Simulation summary

Crystal; Functional; Remark; log10 of the forward rate constant in s⁻¹ at 200 °C; log10 of the forward rate constant in s⁻¹ at 300 °C; log10 of the forward rate constant in s⁻¹ at 400 °C; log10(k_rev/s⁻¹) at 300 °C, per site at unit coverages
SiI2OH(a) → SiI2(a) + OH(a) at the Si-terminated Mo3Si(110) surface; harmonic transition-state theory on optB88-vdW//rev-vdW-DF2; the same calculation in rev-vdW-DF2 missed its lab check on barriers; 1.5; 3.4; 4.8; 6.5